Q: What does r2SCAN+rVV10 give for a gain peak (mostly the O-H stretch of hydrogen-bonded OH bonded to Si) in the infrared difference spectrum (after less before, reacting groups only, field normal to the surface, 20 cm-1 line width) of the step O-HfCl3* + N2H4 → O-HfCl2(NHNH2)* + HCl (earlier: HfCl4 binds at O-H and loses Cl as HCl) on α-cristobalite SiO2(101) with a single-silanol density of 4.9 nm⁻² (A_cell = 1.6 nm²) (remark: not checked against measurements; the product may have lower forms)?
A: The height-matched single-line IR intensity gained per simulation cell is 230 km/mol.

Q: What does r2SCAN+rVV10 give for a gain peak (mostly the scissor of PH2 bonded to Si) in the infrared difference spectrum (after less before, reacting groups only, field normal to the surface, 20 cm-1 line width) of the step PH3(g) → PH2* + H* (at two bonded surface atoms (bare Si and bare Si)) on otherwise H-covered Si(110) (1.3 nm² cell) (remark: not checked against measurements; this method's intensities are noisy on Si and Ge, and weak ones by twofold or more; the product may have lower forms)?
A: The height-matched single-line IR intensity gained per simulation cell is 1.4 km/mol.

Q: What does r2SCAN+rVV10 give for a gain peak (mostly the N-H stretch of hydrogen-bonded NH bonded to two Si; the lower in wavenumber of 2 such) in the infrared difference spectrum (after less before, reacting groups only, field normal to the surface, 20 cm-1 line width) of the step N-H* + SiMe3Cl → N-SiMe2Cl* + CH4 on (0001)-oriented β-Si3N4 with 6.0 NH2 and 6.0 NH surface species per nm² (A_cell = 1.5 nm²) (remark: not checked against measurements; the product may have lower forms)?
A: The height-matched single-line IR intensity gained per simulation cell is 89 km/mol.

Task: estimate the r2SCAN+rVV10 result for a gain peak (mostly the N-H stretch of NH bonded to C and two Cu) in the infrared difference spectrum (after less before, reacting groups only, field normal to the surface, 20 cm-1 line width) of the step aniline → NHPh* + H* (aniline dissociates at a bond to H) on bare Cu(111) surface (A_cell = 0.9 nm²) (remark: not checked against measurements; the product may have lower forms).
Answer: height-matched single-line IR intensity gained per simulation cell 3.2 km/mol

Task: estimate the r2SCAN+rVV10 result for a gain peak (mostly the wag of CH2 bonded to C and N) in the infrared difference spectrum (after less before, reacting groups only, field normal to the surface, 20 cm-1 line width) of the step Ge-H* + Hf(NEtMe)4 → Ge-Hf(NEtMe)3* + HNEtMe on H–Ge(100)(2×1) with one Ge–H bond per dimer atom (A_cell = 1.3 nm²) (remark: not checked against measurements; this method's intensities are noisy on Si and Ge, and weak ones by twofold or more; the product may have lower forms).
Answer: height-matched single-line IR intensity gained per simulation cell 23 km/mol

Q: What does r2SCAN+rVV10 give for a gain peak (mostly the Si-H stretch of SiH3 bonded to Si) in the infrared difference spectrum (after less before, reacting groups only, field normal to the surface, 20 cm-1 line width) of the step SiH4(g) → SiH3* + H* (at an atom of a step's edge and the lower terrace's nearest (bare Si and bare C); with very narrow terraces) on otherwise H-covered 4H-SiC(000-1) with bilayer steps (A_cell = 2.6 nm²) (remark: not checked against measurements; the product may have lower forms)?
A: The height-matched single-line IR intensity gained per simulation cell is 51 km/mol.

Q: What does r2SCAN+rVV10 give for a gain peak (mostly the umbrella of CH3 bonded to Si) in the infrared difference spectrum (after less before, reacting groups only, field normal to the surface, 20 cm-1 line width) of the step O-H* + SiMe3(NMe2) → O-SiMe3* + HNMe2 on OH-terminated monoclinic HfO2(001) (7.6 bridging OH nm⁻²) (A_cell = 1.1 nm²) (remark: not checked against measurements; the product may have lower forms)?
A: The height-matched single-line IR intensity gained per simulation cell is 19 km/mol.

Task: estimate the r2SCAN+rVV10 result for a gain peak (mostly the umbrella of CH3 bonded to C; the higher in wavenumber of 2 such) in the infrared difference spectrum (after less before, reacting groups only, field normal to the surface, 20 cm-1 line width) of the step AsH2C(CH3)3(g) → AsHC(CH3)3* + H* (at two bonded surface atoms (bare Al and bare As)) on clean AlAs(110) (A_cell = 1.4 nm²) (remark: not checked against measurements; the product may have lower forms).
Answer: height-matched single-line IR intensity gained per simulation cell 1.1 km/mol